the reaction Sc(cyclo[CCHCHCHCH])Cp2* → ScCp2* + cyclo[CCHCHCHCH]* on Al/Sc-terminated Al3Sc(111) was studied in rev-vdW-DF2 (remark: the surface itself rearranges), where its Sc-C distance in the transition state (breaking bond) equals 3.46 Å, its magnitude of the transition state's imaginary frequency (rigid slab) equals 76 cm-1, its net Bader charge on the adsorbate in the transition state equals -1.32 e and its zero-point correction to the forward barrier equals 0.00 eV.